Calculated properties

At the PBEsol+D3 level, the (11-20) surface of MgZnNF (P-6m2) (3.5 Å film) shows an ionization potential (IP) of 5.23 eV. At the PET-OMAD-S (machine-learned potential) level, boron-site sulfur in hexagonal rhenium diboride (P6₃/mmc, #194) (1 in 16) shows a substitutional energy of 3.06 eV. At the optB88-vdW level, nitrogen-site boron (site 3 of 3) in HfZr₅N₆ (P-6m2, #187) (16.7% B) shows an electronic density of states near the Fermi level (within about 0.4 eV) of 0.373 states/eV per atom. At the PBE level, Ta2NbN3 (P-62c) shows a bulk modulus B0 of 299 GPa. According to PBEsol, the (010) surface of baddeleyite-type titanium dioxide (P2₁/c, #14) (9.7 Å film) has an ionization potential (IP) of 4.17 eV. When TiO2 (phase not stated) is measured, the ionisation energy is 7.3 eV. At the vdW-DF-cx level, the (010) surface of WMoC (P21212) (10.5 Å film) (remark: doubtful: it includes the strain energy of another functional's geometry) shows a surface energy γ of 3.92 J/m². According to SevenNet-0 (machine-learned potential), YIn2AlO6 (R3) has a Voigt–Reuss–Hill shear modulus of 64.19 GPa, a Young's modulus (Voigt–Reuss–Hill average) of 169.9 GPa, an elastic stiffness coefficient c11 of 269.9 GPa, an elastic stiffness coefficient c12 of 138.8 GPa, an elastic stiffness coefficient c13 of 104.7 GPa and an elastic stiffness coefficient c33 of 221.5 GPa. According to PBEsol, the (100) surface of SiO2 (P21) (4.4 Å film) has an ionization potential (IP) of 8.37 eV. Experiment gives SiO2 (amorphous) an ionisation energy of 9.4 eV. At the PBE level, Mg3SbAs (C2/m) shows a bulk modulus B0 of 46 GPa. At the PBE level, the (010) surface of TiIrO₄ (Cmmm, #65) (6.5 Å film) shows an average nearest-neighbor distance ⟨dNN⟩ of 1.915 Å, a vertical distance between the film's topmost and bottommost nuclei of 5.952 Å and a smallest interatomic separation of 1.816 Å. At the PBE+D3(BJ) level, Cl substituting for O in α-SnO (P4/nmm) (1 in 16) shows a cell length a of 3.891 Å, a unit-cell parameter c of 4.681 Å, an average nearest-neighbor distance at the 4-coordinate dopant site of 2.633 Å and a relative variation of the volume per atom of 1.541 %. According to LDA, the (0001) surface of ReFe₃ (P6₃/mmc, #194) (10.0 Å film) (remark: doubtful) has an electronic density of states near the Fermi level (within about 0.2 eV) of 1.323 states/eV per atom.